DFT results

clean W(110), reaction [C4H9S]* + HfI4 → I* + [C4H9S]HfI3 at a full inhibitor layer of butanethiol (bound by BuSH → C4H9S* + ½ H2; 6.1 per nm²), less one molecule per cell,, 1.48 nm² cell, gas at 10 Pa
functional: transition-state theory on r2SCAN+rVV10
remark: not checked against measurements; from a constrained structure, not a true saddle; the reference layer relaxed to a lower form; the top may be a constrained point on the way into the layer; with estimated vibrations
log10 of the net rate per site in s⁻¹ at 150 °C, for this reaction in the absence of competing ones: -23.4
log10 of the net rate per site in s⁻¹ at 250 °C, for this reaction in the absence of competing ones: -19.3
log10 of the net rate per site in s⁻¹ at 350 °C, for this reaction in the absence of competing ones: -16.4